Calculated properties

When cubic NaCl (space group Fm-3m) (tensile loading in the [100] direction, uniaxial stress state) is calculated with GGA-PBEsol (remark: the same calculation in r2SCAN missed its lab check; in r2SCAN an instability sets in before the peak), the ideal tensile strength (first maximum of the true stress) is 2.83 GPa. When trigonal La2O3 (space group P-3m1) (A-type, tensile loading along [2-1-10], other stresses relaxed) is calculated with HSE06 on r²SCAN geometries (remark: the same calculation in r2SCAN missed its lab check; in r2SCAN an instability sets in before the peak), the tensile σ_ideal (estimated at r2SCAN ε_peak) is 17.0 GPa. We ran GGA-PBEsol on cubic Ag (space group Fm-3m) (tensile loading in the [111] direction, uniaxial stress state) (remark: the same calculation in r2SCAN missed its lab check; in r2SCAN an instability sets in before the peak) and found that its ideal tensile strength (first maximum of the true stress) is 14.8 GPa. When substitutional Tl solute at the (221)[1-10] Σ9 symmetric tilt grain boundary of fcc Au (coverage of 1 Tl per 0.51 nm² of grain boundary, strained in tension perpendicular to the boundary at 0 K without Poisson contraction, 76-site bicrystal supercell with a smallest lateral dimension of 5.8 Å and boundaries separated by 13 Å) is calculated with r²SCAN (remark: not checked against measurements; a rearranged structure's, as it gave way in part first, so it may depend much on the loading steps; usually a few % past an instability), the peak normal stress σ_max in an ab initio tensile test is 7.0 GPa. We ran RPBE on cubic NbN (space group Fm-3m) (tensile loading in the [211] direction, uniaxial stress state) (remark: the same calculation in r2SCAN missed its lab check; in r2SCAN the structure is unstable, or nearly so, even before it's strained; earlier instabilities weren't tested) and found that its ideal tensile strength (first maximum of the true stress) is 33.1 GPa. When hexagonal ZnO (space group P6_3mc) (WZ structure, constant hydrostatic P = 4 GPa, tension ∥ [2-1-10], other σ_ij relaxed, σ and ε referenced to the hydrostatic state at P) is calculated with HSE06 on r²SCAN geometries (remark: not checked against measurements), the tensile σ_ideal (estimated at r2SCAN ε_peak) is 15.6 GPa.